Calculated properties

DFT-PBEsol predicts that CaPd2Sn (space group P4/mmm) has a Debye temperature from elastic constants of 231.1 K.

DFT-PBEsol gives La2IrAg (space group P21/m) a Debye temperature from elastic constants of 162.3 K.

DFT-PBEsol predicts that orthorhombic V2Al (space group Cmcm, no. 63) has a Debye temperature from elastic constants of 492.1 K.

DFT-PBEsol predicts that K2HfWO6 (space group Fm-3m) has a Debye temperature from elastic constants of 574.9 K.

PBEsol+D3(BJ) predicts that trigonal AcScTeO6 (space group P312, no. 149) has a Debye temperature from elastic constants of 392.3 K.

DFT (r2SCAN) predicts that monoclinic Bi2InTeSe3Cl (space group Cm, no. 8) has a Debye temperature from elastic constants of 162.8 K.

DFT-PBEsol gives Mg3ZnSTe3 (space group R3m) a Debye temperature from elastic constants of 211.2 K.

DFT-PBEsol predicts that rhombohedral RbRhSe2 (space group R3m, no. 160) has a Debye temperature from elastic constants of 255.4 K.

DFT-PBEsol gives Ta3Al2Si4 (space group C2) a Debye temperature from elastic constants of 512.1 K.

MACE-MPA-0 (machine-learned potential) gives orthorhombic HfPtSi (space group Imm2, no. 44) a Debye temperature from elastic constants of 291.4 K.

PET-OMat-S (machine-learned potential) gives AgMnInSe3 (space group P1) a Debye temperature from elastic constants of 170.3 K.

DFT (r2SCAN) predicts that Y3Co2Ga (space group P4/mmm) has a Debye temperature from elastic constants of 332.9 K.

DFT-PBEsol predicts that rhombohedral Li3AuSe2 (space group R-3c, no. 167) has a Debye temperature from elastic constants of 216.3 K.

DFT-PBEsol gives BaAl3Si (space group I4mm) a Debye temperature from elastic constants of 361.0 K.

DFT-PBEsol predicts that monoclinic Ta2Mn (space group P21/m, no. 11) has a Debye temperature from elastic constants of 257.3 K.

hybrid DFT (HSE06) predicts that tetragonal VPdAl2 (space group P4/mmm, no. 123) has a Debye temperature from elastic constants of 445.0 K.